First-principles data

According to HSE06, ordered In0.75Al0.25Sb (P2/m) (sheared by +2.4% between the [100] and [010] axes) has an electronic DOS in a window of about ±0.2 eV centered on the Fermi energy of 0.491 states/eV per atom.

According to PBEsol, Mo3Te2S2 (C2/m) has an electronic DOS in a window of about ±0.2 eV centered on the Fermi energy of 0.688 states/eV per atom.

At the HSE06 level, PtBa4P (P2/m) shows an electronic DOS in a window of about ±0.2 eV centered on the Fermi energy of 0.464 states/eV per atom.

At the PBEsol level, Cd3V (Pm-3m) (-1.5% strain applied along the [110] axis) (remark: not the ground state; doubtful: the cells may be in different spin or electronic states, so their differences needn't come from the stated change) shows an electronic DOS in a window of about ±0.2 eV centered on the Fermi energy of 0.645 states/eV per atom, a mean Fermi speed of 3.017 10⁵ m/s, a maximum local spin moment of 0.000 μ_B, an elastic strain energy of -12.06 meV atom⁻¹ and a σ (uniaxial, tension positive) of -0.883 GPa.

At the r²SCAN level, SrVCoP2 (I-4m2) shows an electronic DOS in a window of about ±0.2 eV centered on the Fermi energy of 0.604 states/eV per atom, a spin polarization near the Fermi level of -26.01 % and a maximum local spin moment of 1.228 μ_B.

At the LDA+SOC level, Cr2NbZrGe2 (P4mm) shows an electronic DOS in a window of about ±0.2 eV centered on the Fermi energy of 1.250 states/eV per atom, a maximum local spin moment of 0.259 μ_B and a highest atom-resolved orbital moment mL in absolute value of 0.002 μ_B.

According to PBEsol, Co3GeSi (Cmcm) (-2.4% biaxial strain parallel to (001)) has an electronic DOS in a window of about ±0.2 eV centered on the Fermi energy of 0.540 states/eV per atom, a spin polarization near the Fermi level of -2.13 %, a maximum local spin moment of 0.594 μ_B and an average in-plane stress (σxx + σyy)/2 (tensile > 0) of -8.451 GPa.

According to WC, Al2CoCu (P4/mmm) has an electronic DOS in a window of about ±0.2 eV centered on the Fermi energy of 0.527 states/eV per atom and a mean Fermi speed of 4.689 10⁵ m/s.

At the vdW-DF2 level, GaPt2Hg2 (P4/mbm) shows an electronic DOS in a window of about ±0.2 eV centered on the Fermi energy of 0.383 states/eV per atom.

According to r²SCAN+SOC, SnAlSc6 (P4/mmm) (sheared by +1.5% between the [001] and [100] axes) has an electronic DOS in a window of about ±0.2 eV centered on the Fermi energy of 1.695 states/eV per atom, an elastic strain energy of 0.797 meV atom⁻¹ and a σ_shear of 0.758 GPa.

According to PBEsol, MgScSn6 (P4/mmm) (remark: doubtful) has an electronic DOS in a window of about ±0.2 eV centered on the Fermi energy of 0.448 states/eV per atom.

According to WC, BiInAu3 (P3m1) ((0001)-plane biaxial strain: +3%, cell clamped out of plane) has an electronic DOS in a window of about ±0.2 eV centered on the Fermi energy of 0.382 states/eV per atom and an average in-plane stress (σxx + σyy)/2 (tensile > 0) of 5.145 GPa.

At the PBEsol level, Pd3PtFe2Re4 (P4mm) shows an electronic DOS in a window of about ±0.2 eV centered on the Fermi energy of 0.994 states/eV per atom, a spin polarization near the Fermi level of 7.29 % and a maximum local spin moment of 1.867 μ_B.

According to r²SCAN+SOC, ScZr4TiGe4 (P4/m) (on the lattice of ScZr4TiSi4) has an electronic DOS in a window of about ±0.2 eV centered on the Fermi energy of 0.847 states/eV per atom.

At the PBEsol level, MnZrGe (I4/mmm) shows an electronic DOS in a window of about ±0.2 eV centered on the Fermi energy of 0.724 states/eV per atom, a spin polarization near the Fermi level of 26.39 %, a maximum local spin moment of 1.900 μ_B, a magnetocrystalline anisotropy energy (positive for an easy axis) of 0.102 meV atom⁻¹, a MAE per unit volume (positive for easy-axis anisotropy) of 1.032 MJ/m³ and an element-resolved orbital moment for the most magnetic element of 0.015 μ_B.

At the r²SCAN+D3(BJ) level, 1T'-TaTe2 (C2/m) (-1.5% biaxial strain parallel to (100)) shows an electronic DOS in a window of about ±0.2 eV centered on the Fermi energy of 0.347 states/eV per atom, an elastic strain energy of 2.785 meV atom⁻¹ and an average in-plane stress (σxx + σyy)/2 (tensile > 0) of -1.145 GPa.

At the TM level, Au3Mn2 (I4/mmm) shows an electronic DOS in a window of about ±0.2 eV centered on the Fermi energy of 0.395 states/eV per atom, a spin polarization near the Fermi level of -21.75 % and a maximum local spin moment of 3.879 μ_B.

At the PBEsol level, AlMo2N (P63/mmc) shows an electronic DOS in a window of about ±0.2 eV centered on the Fermi energy of 0.790 states/eV per atom.

At the HSE06 level, AlWO4 (Cmmm) (ε = +1.5% along [010], all other strain components zero) shows an electronic DOS in a window of about ±0.2 eV centered on the Fermi energy of 0.057 states/eV per atom, an elastic strain energy of 3.016 meV atom⁻¹ and a σ (uniaxial, tension positive) of 6.330 GPa.

At the r²SCAN+SOC level, Nb7Ta2 (C2/m) (pressure: 2 GPa) shows an electronic DOS in a window of about ±0.2 eV centered on the Fermi energy of 1.372 states/eV per atom.

At the PBEsol+SOC level, Ru2EuSiP (I4mm) shows an electronic DOS in a window of about ±0.2 eV centered on the Fermi energy of 1.230 states/eV per atom, a maximum local spin moment of 6.369 μ_B and a highest atom-resolved orbital moment mL in absolute value of 0.482 μ_B.

According to SCAN, HfTiCN (R3m) has an electronic DOS in a window of about ±0.2 eV centered on the Fermi energy of 0.289 states/eV per atom and a mean Fermi speed of 6.818 10⁵ m/s.

According to r²SCAN, Co2PtTiSi2 (P-4m2) has an electronic DOS in a window of about ±0.2 eV centered on the Fermi energy of 0.961 states/eV per atom.

According to GAM, Ni3Pt2Ag (Cm) has an electronic DOS in a window of about ±0.2 eV centered on the Fermi energy of 1.461 states/eV per atom, a spin polarization near the Fermi level of -78.33 % and a maximum local spin moment of 0.794 μ_B.

According to revTPSS, Ru5Mo (Cmmm) (pressure: 1.5 GPa) has an electronic DOS in a window of about ±0.2 eV centered on the Fermi energy of 1.072 states/eV per atom.

According to r²SCAN, NaBe4Sb3 (R-3m) has an electronic DOS in a window of about ±0.2 eV centered on the Fermi energy of 0.085 states/eV per atom.

According to PBEsol, Ca2TaPt4Si3 (P-4m2) has an electronic DOS in a window of about ±0.2 eV centered on the Fermi energy of 0.644 states/eV per atom.

According to TPSS, Sn4Pd (Ccce) ((001)-plane biaxial strain: +3%, cell clamped out of plane) (remark: doubtful) has an electronic DOS in a window of about ±0.2 eV centered on the Fermi energy of 0.441 states/eV per atom.

At the PBEsol level, PtIrGe2Si2 (R-3m) (in the IrNiGe2Si2 lattice) shows an electronic DOS in a window of about ±0.2 eV centered on the Fermi energy of 0.200 states/eV per atom.

At the LDA level, CuNi2Mo (P4/mmm) shows an electronic DOS in a window of about ±0.2 eV centered on the Fermi energy of 0.735 states/eV per atom and a mean Fermi speed of 3.688 10⁵ m/s.

At the r²SCAN level, Mn4Ni5 (I4/mmm) (remark: not the ground state; doubtful) shows an electronic DOS in a window of about ±0.2 eV centered on the Fermi energy of 0.985 states/eV per atom.

According to r²SCAN+SOC, Al4Pd5Y (P4/mmm) (-1.5% strain applied along the [100] axis) has an electronic DOS in a window of about ±0.2 eV centered on the Fermi energy of 0.379 states/eV per atom.